First-principles data

clean (111) surface of Au, reaction NH3 → NH2* + H* (dissociative adsorption), surface cell area 1.16 nm²; r2SCAN+rVV10; net charge of the reacting Au atom from Bader analysis of the transition state 0.18 e; net charge of the reacting N atom from Bader analysis of the transition state -0.99 e; net charge of the reacting H atom from Bader analysis of the transition state 0.07 e